{"formula": "BiTiO3", "sg": "P-1", "xc": "r²SCAN+U+rVV10", "ΔHf [eV per atom]": -2.40}
{"formula": "Nb₂AlC MAX phase", "sg": "P6₃/mmc", "xc": "DFT (r2SCAN)", "ΔHf [eV per atom]": -0.60}